First-principles data

compound	symmetry	system	functional	remark	binding energy Eb between the vacancy and the O interstitial (zero-point vibrations omitted, positive if binding is favourable) [eV]	zero-point-corrected vacancy binding energy E_bind of interstitial O (ZPE from r2SCAN, positive when binding is favorable) [eV]
trigonal V2N	P-31m	O bound to the V vacancy, O coordinated by 5 V and 2 N	RPBE on rescaled r2SCAN geometries	not checked against measurements	1.07	1.06